Computed values

With DFT-LDA, we obtain for orthorhombic Pca2₁ ZrO₂ ((101) film, -1% biaxial strain, single domain, axis 1 = long axis, axis 3 ∥ P (fluorite reference)) (remark: not checked against measurements) a stiffness coefficient C44 of 90 GPa, a stiffness coefficient C55 of 99 GPa and a stiffness coefficient C66 of 138 GPa.
With DFT (PBEsol), we obtain for polar orthorhombic (Pca21) HfO₂ with Y on 6.25% of the cation sites and Nb on 6.25% of the cation sites (one Hf₂₈Y₂Nb₂O₆₄ quasi-random supercell as a single-domain (001) film, equibiaxial strain of -2%, Voigt axes set with 1 on the long axis and 3 on the polarization vector counted from the fluorite structure) (remark: not checked against measurements) a stiffness coefficient C44 of 90 GPa, a stiffness coefficient C55 of 99 GPa and a stiffness coefficient C66 of 146 GPa.